Simulation summary

## CdHgS2 (Pca21)
r²SCAN+D3(BJ) results
computed Eg: 0.68 eV

## wurtzite ZnS (P63mc), (11-20) surface, 5.8 Å film
HSE06@PBE results
computed Eg: 3.84 eV
experimental value: bulk ZnS (2H, P63mc): band gap 3.91 eV (2 K, gap at Gamma)

## zinc-blende BP (F-43m), (110) surface, 6.4 Å film
PBE results
average nearest-neighbor distance: 1.916 Å
geometric slab thickness excluding atomic radii: 5.096 Å
shortest nearest-neighbor distance: 1.893 Å

## KAlF4 (I-4m2), Pb dopant on a K site (PbK), substituted fraction x = 1/8
PBE results
a-axis length: 7.287 Å
c: 3.845 Å
⟨dNN⟩ (dopant site, 8-fold coordination): 2.960 Å
volume change per atom: 1.379 %

## Ta3B2 (P4/mbm)
PBE results
near-Fermi-level density of states (DOS, window half-width ≈ 0.4 eV): 0.288 states/eV per atom

## cubic AlP(110) slab, t_film = 13.6 Å
PBE results
average nearest-neighbor distance: 2.360 Å
geometric slab thickness excluding atomic radii: 12.04 Å
shortest nearest-neighbor distance: 2.331 Å

## Cu3AgI4 (P-43m)
GFN1-xTB (tight binding) results
V/N: 31.1 Å³/atom

## Li2InGaO4 (P-3m1)
PBE results
density ρ: 4.346 g cm⁻³
average nearest-neighbor distance: 1.862 Å
a-axis length: 3.181 Å
c: 11.45 Å
mean Li–neighbor distance (2 nearest neighbors): 1.773 Å